Calculated properties

Tb5BS4 (space group I4/m, tetragonal); r2SCAN+rVV10; current spin polarization (I_maj − I_min)/(I_maj + I_min): 0.00 %; RMS Fermi velocity vF,rms: 7.33 10⁵ m/s; minimum plasma frequency over all directions: 3.97 eV; resistivity × mean free path (ρλ): 20.8 10⁻¹⁶ Ω m²; best-axis ρλ product: 17.5 10⁻¹⁶ Ω m²; ρλ along the worst axis: 22.9 10⁻¹⁶ Ω m²
hexagonal GaYO3 (space group P63cm, hexagonal); HSE; calculated lowest direct bandgap: 4.76 eV; calculated Eg^SOC: 4.74 eV
SnMgAg2Te4 (space group I-42m, tetragonal), temperature: 300; Boltzmann equation in PET-MAD, on a structure that the potential relaxed and DFT didn't; average κL at 300 K (MLIP, BTE): 1.47 W m-1 K-1; MLIP-BTE lattice thermal conductivity κL in the best-conducting direction at 300 K: 1.56 W m-1 K-1; MLIP-BTE phonon thermal conductivity at 300 K, minimised over all directions: 1.30 W m-1 K-1; lattice thermal conductivity anisotropy ratio κ_max/κ_min at 300 K (BTE, machine-learned potential): 1.20; directionally averaged lattice thermal conductivity κL of the isotopically pure crystal at 300 K from the phonon BTE with an ML potential: 1.49 W m-1 K-1; mean ratio of phonon linewidth to phonon frequency at 300 K from the Boltzmann equation with MLIP force constants: 3.71 %
Be4MoO7 (space group P63mc); r²SCAN; shear modulus G: 119 GPa; Young's modulus: 300 GPa
TaNi16Mg15Cu3Li3O38 (space group R3, rhombohedral); r2SCAN+U; magnetic moment per atom: 0.0 Bohr magnetons per atom
Ag2Ti (space group P6/mmm, hexagonal); optB86b-vdW; heat of formation: 0.1 eV/atom
ordered Hf0.5Zr0.5Cl4 (space group P2, monoclinic); r2SCAN+rVV10; mass density: 3.41 g cm⁻³; ΔE vs. competing phases: 0 meV/atom; cohesive energy: 4.48 eV/atom
Al6Ga3Sb5As4 (space group C2, monoclinic); r2SCAN+rVV10 with the gap of HSE06, with independent particles; largest principal refractive index in the long-wavelength limit: 3.21; WDD single-effective-oscillator energy Eo: 4.1 eV
TaHg4Bi2F12 (space group P1, triclinic); r2SCAN+rVV10, from the optical spectrum; plasma frequency of the conduction electrons: 3.58 eV
dihafnium silicide (space group I4/mcm, tetragonal); r²SCAN; heat of formation: -0.8 eV/atom [measured: formation enthalpy = -190 kJ/mol (298 K)]
LiScNiSi (space group F-43m), (210) surface, no spin; r²SCAN; work function φ: 3.2 eV
Bi4In2YLa (space group Pm, monoclinic); r2SCAN+rVV10; incompressibility: 54 GPa
Ga2CuNaTe4 (space group I-42m, tetragonal); r²SCAN; magnetic moment per atom: 0.0 Bohr magnetons per atom
Be4Cu (space group I4/m, tetragonal), spin-orbit: if heavy; isotropic Eliashberg theory in r2SCAN; r2SCAN-based isotropic Migdal–Eliashberg critical temperature corrected for spin-orbit interaction where applicable: 1.2 K
Zn2InSbO6 (space group R3), temperature: 300, bands: hse06, carriers: electrons, doping: 19; strained cells' stresses (r2SCAN); AMSET input longitudinal modulus: 242 GPa
NdLiTe5Se (space group P21/m, monoclinic); r²SCAN; current spin polarization (I_maj − I_min)/(I_maj + I_min): 0.00 %; minimum plasma frequency over all directions: 0.23 eV; ωp (maximum over directions): 5.50 eV; resistivity × mean free path (ρλ): 38.9 10⁻¹⁶ Ω m²; best-axis ρλ product: 25.0 10⁻¹⁶ Ω m²; RMS Fermi velocity vF,rms: 12.78 10⁵ m/s
Sc3Se4 (space group C2/m); r2SCAN+rVV10; volume: 23 Å³/atom
Zr3Al4O12 (space group P4/nbm, tetragonal); r²SCAN; heat of formation: -3.4 eV/atom
ErWB4 (space group Cmmm), (021) surface; r²SCAN; surface formation energy: 2.8 J m-2
trifluoroborane (space group R-3c, rhombohedral); HSE06+D3; calculated lowest direct bandgap: 10.66 eV; mass density: 1.93 g cm⁻³; ΔE vs. competing phases: 9 meV/atom [measured: BF3 (phase not stated): density = 1.87 g/cm³ (143 K, solid, relative density)]
AlCdAuLi3As3 (space group C2221, orthorhombic), wavelength: 780, thickness: 2500, diameter: 30, bias: 5, gap: HSE06, bands: semilocal; a photodiode's simulation (drift-diffusion, with HSE06's gap and AMSET on r2SCAN's bands); photodiode cut-off frequency: 18.08 GHz; QE at 780 nm: 100 %; η × f_3dB: 18.08 GHz; saturation photocurrent per unit area: 2287.6 A/cm²
magnesium dihydride (space group Pa-3, cubic); r²SCAN; incompressibility: 59 GPa [measured: MgH2 (TiO2 type, P42/mnm): bulk modulus = 45 GPa]
Pt2FeAgO6 (space group C2/m, monoclinic); r2SCAN+U (remark: the magnetic order is undecided); magnetic moment per atom: 0.5 Bohr magnetons per atom
Sn5PoTe4 (space group I4mm, tetragonal); HSE (remark: without spin-orbit coupling); calculated VBM–CBM gap: 0.4 eV
Na3C4S (space group Immm); isotropic Eliashberg theory in r2SCAN; r2SCAN superconducting transition temperature from isotropic Eliashberg theory: 7.6 K
AlZnKS3 (space group Cc, monoclinic); r2SCAN, for one domain at 0 K; unsigned longitudinal piezoelectric modulus d in the c direction: 2.3 pC/N
NiV2O6 (space group P-1), (010) surface; r2SCAN+U; ionization energy: 7.8 eV
ZnSi2As2 (space group I41/amd, tetragonal); r2SCAN+rVV10; shear modulus G: 49 GPa; Young's modulus: 122 GPa
AlAgSi2As4 (space group I-4, tetragonal), temperature: 300, grain: 50; r²SCAN; c-axis lattice thermal conductivity at 300 K from the Boltzmann transport equation with r2SCAN: 9.65 W m-1 K-1; r2SCAN lattice thermal conductivity for 50 nm grains normalized to the bulk value at 300 K: 33 %
ZnCu2BSe3Cl(210) surface (space group Pmn21, orthorhombic); r²SCAN; surface formation energy: 0.3 J m-2
AlGaOs (space group Fdd2, orthorhombic); QSGW; calculated VBM–CBM gap: 0.7 eV
Sc3Zn2Al6Ge (space group Pmmm); GGA-PBEsol; magnetic moment per atom: 0.0 Bohr magnetons per atom